First-principles data

Q: What does rev-vdW-DF2 give for Ir(EtCp)(cod) adsorbed on Ir(111) precovered with 5.6 NH per nm² (1.61 nm² cell, cod: 1,5-cyclooctadiene) (remark: this method missed its lab check on clean surfaces; the layer has a lower arrangement that the search missed; the search may have missed a lower arrangement of the layer; it binds differently on the clean surface)?
A: The coverage-induced change in adsorption energy from the clean surface (positive if weaker) is 0.21 eV.

Task: estimate the r2SCAN+rVV10//rev-vdW-DF2 result for O-precovered Ru(10-15) (8.9 O per nm²) with adsorbed CO2 (lateral cell area: 1.35 nm²) (remark: the same calculation in rev-vdW-DF2 missed its lab check on clean surfaces; the search may have missed a lower arrangement of the layer; it binds differently on the clean surface).
Answer: coverage-induced change in adsorption energy from the clean surface (positive if weaker) 0.98 eV

Task: estimate the r2SCAN+rVV10//rev-vdW-DF2 result for O-precovered Mo(110) (11.4 O per nm²) with adsorbed C6H6 (lateral cell area: 1.75 nm²) (remark: the same calculation in rev-vdW-DF2 missed its lab check on clean surfaces; the layer has a lower arrangement that the search missed; the clean surface's cell may differ in width).
Answer: coverage-induced change in adsorption energy from the clean surface (positive if weaker) 1.50 eV

Q: What does optB88-vdW//rev-vdW-DF2 give for acac adsorbed on Al-terminated θ-CuAl2(001) precovered with 10.9 O per nm² (1.83 nm² cell, acac: acetylacetonate) (remark: the same calculation in rev-vdW-DF2 missed its lab check on clean surfaces; the surface itself rearranges; the layer rearranges into a higher form than its reference, and a lower one may exist; an adsorbed state may be short-lived; the layer has a lower arrangement that the search missed; the clean surface's cell may differ in width)?
A: The coverage-induced change in adsorption energy from the clean surface (positive if weaker) is -0.43 eV.

Q: What does r2SCAN+rVV10//rev-vdW-DF2 give for SiHCl3 on Si-precovered (8.8 nm⁻²), Si-terminated C54-TiSi2(111) (lateral cell area: 1.36 nm²) (remark: the same calculation in rev-vdW-DF2 missed its lab check on clean surfaces; a pose with a barely broken bond is lower; an adsorbed state may be short-lived)?
A: The coverage-induced change in adsorption energy from the clean surface (positive if weaker) is 0.00 eV.

Q: What does RPBE//rev-vdW-DF2 give for atomic H adsorbed on Al/Ni-terminated NiAl(110) precovered with 2.4 (Cp) per nm² (1.64 nm² cell) (remark: the same calculation in rev-vdW-DF2 missed its lab check on clean surfaces; the search may have missed a lower arrangement of the layer; the clean surface's cell may differ in width)?
A: The coverage-induced change in adsorption energy from the clean surface (positive if weaker) is 0.03 eV.

Q: What does rev-vdW-DF2 give for HCO adsorbed on Rh(111) precovered with 9.9 CO per nm² (1.01 nm² cell) (remark: this method missed its lab check on clean surfaces; an adsorbed state may be short-lived)?
A: The coverage-induced change in adsorption energy from the clean surface (positive if weaker) is 0.40 eV.